First-principles data

We ran HSE06 on an O atom (bonded to 2 Si at 1.63 to 1.64 Å with an angle of 133°; 2.5 Å from the defect's centre; 2.8 Å into the amorphous SiO2 from the interface) at an O vacancy (charge 0; 2.6 Å into the amorphous SiO2 from the interface) in a stack of SiO2 on Si(001) under 1.5% biaxial tension (remark: one small model of the interface) and found that its ground-state intrinsic atomic orbital (IAO) charge on the oxygen atom is -0.92 e.